compound; space group; system; method; remark; theoretical VBM–CBM gap [eV]; measured
PbSn₂Te₃; P3̄m1, #164; -; GW (G0W0 from HSE06); -; 0.6; -
wolframite-type ScTaO₄; -; [010] axis strained uniaxially by +2.4%; AM05; -; 4.1; -
Au₂HgSiS₃Se; Cm, #8; -; M11; doubtful; 5.5; -
Ga₄AlBN₆; P3m1, #156; -; r2SCAN0; -; 4.8; -
V₂GeO₆; C2/m, #12; spin-unpolarized; MS-B86bl; -; 0.0; -
RuPt; Pmma, #51; keeping the FePt lattice; GGA-PBEsol; -; 0.0; -
Ru3AgCo3; R3m; -; r²SCAN; -; 0.0; -
C18H12N2S2; P-1; at 4 GPa; r2SCAN+D3(BJ); doubtful: the cell's symmetry or starting geometry may have kept it from a lower structure; 0.0; -
C₂H₅O₃Re; P2₁/c, #14; at 4.5 GPa; B1WC; -; 4.7; -
Sr₅LaN₄; C2/m, #12; (100) in-plane biaxial strain of +1%, no out-of-plane cell relaxation; vdW-DF-cx; -; 0.0; -
Ti₇Ni₆; R3̄m, #166; (0001) biaxial strain, ε = +0.75%; HISS; -; 0.0; -
Al₂PAs; P4/mmm, #123; -; r2SCAN+D3(BJ); -; 0.0; -
Zr₂MoGe₆; C222, #21; -; HSE; -; 0.0; -
Y₂Ag; P6̄2m, #189; at 2 GPa; GGA-PBEsol; -; 0.0; -
Au₃TaTe₄; P4̄2m, #111; (001) biaxial strain, ε = +1%; optB88-vdW; -; 0.0; -
wurtzite CdO; -; starting from the wurtzite structure; M05; -; 2.3; CdO (Fm-3m): optical gap 2.29 eV (polycrystal, direct, Burstein-shifted, electron concentration 0.9 to 1.6e20 cm-3, photocurrent quantum yield spectra)